crystal & space group & system & functional & remark & CBM effective mass [m₀] & experimental value \\
\hline
ordered In$_{0.5}$Ga$_{0.5}$AlO$_3$ & Cm & - & r2SCAN+D3(BJ) & - & 0.32 & - \\
BaSrZr2O6 & Fm-3m & - & PBEsol & - & 0.48 & - \\
NaLiTaNbO6 & R3 & - & PBE & - & 1.17 & - \\
In$_{4}$AlGaP$_{6}$ & P1, No. 1 & - & PBEsol & - & 0.09 & - \\
Cu$_{4}$IBr$_{3}$ & P$\bar{4}$3m, No. 215 & - & GFN1-xTB (tight binding) & - & 0.28 & - \\
Lu$_{2}$InSbO$_{6}$ & R3, No. 146 & - & PBE & - & 1.38 & - \\
Ba$_{2}$CaHf$_{2}$ZrO$_{9}$ & Amm2, No. 38 & - & PBE & - & 0.58 & - \\
In$_{3}$Al$_{2}$AsP$_{4}$ & Cm, No. 8 & - & PBE & - & 0.09 & - \\
MgCd$_{2}$Zn$_{2}$Te$_{5}$ & Imm2, No. 44 & - & PBE+D3 & - & 0.10 & - \\
NaLiGe2Si2N6 & Cm & - & PBE & - & 0.36 & - \\
Al$_{4}$AsSb$_{3}$ & P$\bar{4}$3m, No. 215 & - & PBEsol & - & 0.17 & - \\
WMo$_{2}$S$_{3}$Se$_{3}$ & Cm, No. 8 & 2D sheet, 2 layers & PBE+D3(BJ) & doubtful & 0.78 & - \\
TaNb$_{5}$O$_{15}$ & P1, No. 1 & - & PBE & doubtful & 2.03 & - \\
MgCd2Zn3O6 & P31m & - & PBE & - & 0.14 & - \\
Mo$_{2}$S$_{3}$Se & Pm, No. 6 & - & r2SCAN+D3(BJ) & doubtful & 0.68 & - \\
GeSb$_{2}$Se$_{4}$ & R3m, No. 160 & - & revPBE & doubtful: the gap is so narrow that the bands may be inverted & 0.17 & - \\
MgZn$_{3}$S$_{3}$Se & Pm, No. 6 & - & PBEsol & - & 0.17 & - \\
HgMg$_{4}$ZnS$_{4}$Se$_{2}$ & Cm, No. 8 & - & r2SCAN+D4 & - & 0.24 & - \\
In$_{2}$SeS & R3m, No. 160 & 2D sheet, 1 layer & LDA & - & 0.20 & - \\
beryllium telluride (BeTe) & F$\bar{4}$3m, No. 216 & - & PBEsol & - & 0.34 & - \\
ScBi2SbTe6 & Cm & sheet, 1 layer & PBE+D3(BJ) & doubtful & 0.17 & - \\
Sr$_{4}$Al$_{3}$GaSi$_{4}$H$_{4}$ & P3m1, No. 156 & - & LDA & doubtful: the gap is so narrow that the bands may be inverted & 0.25 & - \\
Mg2TiSnO6 & R3 & - & PBE & - & 0.84 & - \\
delta-GaSe & P63mc & - & GLLB-SC & - & 0.14 & GaSe (phase not stated): electron mass = 0.5 m_e (in the basal plane, indirect-gap conduction band minimum) \\